Calculated properties

Zr$_{2}$Fe$_{3}$Sn [R$\bar{3}$m, no. 166] was studied in PBE, where its energy of formation equals -0.26 eV per atom.
CuCrSe2 [R3m] was studied in r²SCAN, where its energy of formation equals -0.58 eV per atom.
Within HSE06, NaY$_{2}$CuS$_{4}$ [C2/m, no. 12] is found to have a theoretical least direct gap of 0.96 eV.
Within r²SCAN, Y$_{2}$MnCo$_{2}$ [Immm, no. 71] is found to have an energy of formation of -0.08 eV per atom.
Within PBE, GdTaB$_{3}$ [P2$_{1}$/m, no. 11] is found to have an energy of formation of -0.67 eV per atom.
RbLiAu2Te2 [Cmme] was studied in r2SCAN+rVV10, where its energy of formation equals -0.66 eV per atom.
PmYO$_{3}$ [Cm, no. 8] was studied in r²SCAN, where its volume equals 14.5 Å³ per atom.
CaAu$_{2}$F$_{12}$ [P$\bar{4}$m2, no. 115] was studied in r2SCAN+rVV10, where its density equals 4.70 g/cm³, its energy above competing phases equals 34 meV/atom and its cohesive energy equals 3.03 eV/atom.